DFT results

According to r2SCAN, Si at the As position (Si_As) in NaMgAsO₄ in I4̄ (site fraction 1/5) has a lattice parameter a of 5.217 Å, a c-axis length of 7.765 Å, an avg. dopant–NN distance (4 neighbors) of 1.622 Å and a volume change per atom of -0.132 %.

According to r2SCAN+D3(BJ)+SOC, Ag₄CuAl₃ in P2/m has a density of electronic states g(E) within roughly 0.4 eV on either side of the Fermi level of 0.245 states/eV per atom.